Crystal & Space group & Functional & Mean Ga-site bond distance (CN = 12) [angstrom] \\
\hline
Ca3Ga6BiSb2 & C2/m & PBEsol & 3.173 \\